Task: estimate the r2SCAN+rVV10 result for the ligand transfer F* + Ga(CH3)3 → CH3* + GaF(CH3)2, which hands CH3 to a top In atom (originally bonded to 6 F) on InF$_3$ surface with (01$\bar{1}$2) orientation (surface unit cell of 1.17 nm²) (remark: the saddle may be that of another motion).
Answer: Bader charge on the reacting In atom in the transition state 1.95 e, Bader charge on the reacting F atom in the transition state -0.77 e, Bader charge on the reacting Ga atom in the transition state 1.45 e and Bader charge on the reacting C atom in the transition state -0.37 e

Task: estimate the r2SCAN+rVV10 result for the reaction AsH2C(CH3)3(g) + CH3* → AsHC(CH3)3* + CH4(g) (exchange with a surface group; the molecule's H atom bonds to the surface group's C atom, and the rest of the molecule stays on the surface) at a surface In atom on otherwise unpassivated InAs(110) surface (neighbouring As capped by H, 1.57 nm² simulation cell).
Answer: Bader charge on the reacting In atom in the transition state 0.94 e, Bader charge on the reacting C atom in the transition state -0.42 e, Bader charge on the reacting As atom in the transition state 0.31 e and Bader charge on the reacting H atom in the transition state 0.14 e